Crystal & Space group & Theory & Energy of formation [eV/atom] \\
\hline
intermetallic NbNi2Al & P4/mmm & MS-B86bl & -0.45 \\
calcium indium arsenide CaIn2As2 & R-3m & r2SCAN-L & -0.73 \\